DFT results

Calculations on TiAlIr2Co8 in P-4m2, No. 115 with DFT (LDA) yield a net magnetic moment μ of 1.07 μ_B/atom.
Calculations on LiCu2TaSe3S in Cm, No. 8 with DFT (PBEsol) yield a formation energy from the elements of -0.69 eV per atom.
With hybrid DFT (HSE06), we obtain for BeHgZn2S4(11-20) surface in R3m, No. 160 (slab thickness = 7.5 Å) a calculated bandgap of 2.95 eV.
With DFT (PBEsol), we obtain for La4B2O3N2 in Cm, No. 8 a calculated density of 6.947 g/cm3, a mean nearest-neighbour (NN) spacing of 1.932 angstrom, a lattice constant a of 12.29 angstrom, a lattice constant b of 3.655 angstrom, a c-axis lattice parameter of 9.070 angstrom and a cell angle beta (conventional cell) of 129.9 degrees.
With DFT (PBEsol), we obtain for HfAgZn in I4mm, No. 107 a compression modulus of 122 GPa.
Calculations on CuGe2As3(010) surface in Cc, No. 9 (slab thickness = 11.9 Å) with PBEsol+D3(BJ) (remark: doubtful: it includes the strain energy of another functional's geometry) yield a surface energy of 1.09 J m-2.
With DFT (PBEsol), we obtain for ZnInAsTe(11-20) surface in R3m, No. 160 (slab thickness = 10.7 Å) an electron affinity of 4.21 eV.
With PET-MAD-S 1.6+D3(BJ) (machine-learned potential), we obtain for the (100) surface of SrAgTeF in P4/nmm (6.4 Å film) a surface energy of 0.81 J m-2.
Calculations on Cl substituting for Te (next to 6 Sb) in GeSb2Te4 in R3m (1 in 28) with rVV10 yield an energy of substitution of -0.75 eV.
Calculations on a neutral molybdenum-on-sulfur antisite (Mo_S) (next to 1 Re and 2 Ti) in a sheet of TiMoReS6 (27-atom supercell) with DFT (r2SCAN) (remark: doubtful) yield a workfunction of 4.89 eV.
Calculations on a substitutional tin impurity at the indium site (Sn_In) (site 3 of 3) in Ca2In8Ga in Cmmm, No. 65 (sublattice concentration 1/24) with hybrid DFT (HSE06) yield an energy of substitution of 0.16 eV.
Calculations on Hf4NbZn5(101) surface in P4/mmm, No. 123 (slab thickness = 13.0 Å) with optB88-vdW (remark: doubtful: it includes the strain energy of another functional's geometry) yield a surface energy of 1.91 J m-2.